Simulation summary

compound; symmetry; theory; intraband plasma frequency [eV]; Fermi-surface rms average of vF [×10⁵ m/s]; electrical resistivity times electron MFP [×10⁻¹⁶ Ω m²]; minimum plasma frequency [eV]; largest principal value of ωp [eV]; ρ × λ (best axis) [×10⁻¹⁶ Ω m²]
ZrCuP; I4/mmm; DFT (r2SCAN); 4.42; 5.56; 14.5; 3.43; 4.84; 12.2
Sc8TiGa2; No. 12; DFT (r2SCAN); 1.33; 1.32; 39.1; 0.98; 1.76; 23.4
La5Sn2Si2; No. 64; DFT (r2SCAN); 1.12; 2.08; 93.6; 0.73; 1.36; 70.3
Sr2CuAu4Ga3; No. 115; DFT (r2SCAN); 5.13; 6.89; 13.9; 4.26; 5.52; 11.8
Hf6C; No. 162; DFT (r2SCAN); 2.30; 2.78; 27.6; 2.04; 2.74; 21.3
Ta2SiH; No. 140; DFT (r2SCAN); 4.70; 5.13; 13.6; 4.20; 5.56; 9.86
CrB-type ThCo; -; DFT (r2SCAN); 5.41; 5.89; 10.4; 4.02; 6.01; 8.27
HoAlGe; Cmcm; DFT (r2SCAN); 4.23; 7.22; 21.0; 3.46; 4.81; 15.3
Hf2PdSb; P21/m; DFT (r2SCAN); 2.94; 3.55; 22.0; 2.23; 3.82; 13.4
CeTiGe; P4/nmm; DFT (r2SCAN); 2.44; 2.13; 19.9; 2.41; 2.50; 19.3
La2Zn6Ga3; No. 189; DFT (r2SCAN); 3.23; 3.97; 20.7; 2.88; 3.82; 14.4
LaPdAl4; Cmcm; DFT (r2SCAN); 4.13; 6.01; 18.7; 3.14; 4.88; 13.5
SrPd3Sn2; No. 191; DFT (r2SCAN); 4.64; 6.03; 15.7; 3.59; 6.23; 10.2
Ni6AlAs; No. 123; DFT (r2SCAN); 2.23; 1.98; 22.6; 2.20; 2.25; 22.2
SrIrAl2; No. 166; DFT (r2SCAN); 4.63; 7.65; 19.5; 1.06; 5.63; 13.5
Ni2Ta11Se8; Pnnm; DFT (r2SCAN); 1.88; 2.05; 33.1; 0.97; 2.94; 14.7